Computed values

[r²SCAN] B2 PdIn, at p = 3 GPa: cell volume per atom = 17.1 Å3/atom
[rev-vdW-DF2] In [I4/mmm]: average DOS within approximately ±0.2 eV of the Fermi level = 0.454 states/eV per atom, ⟨vF⟩ = 14.31 10⁵ m/s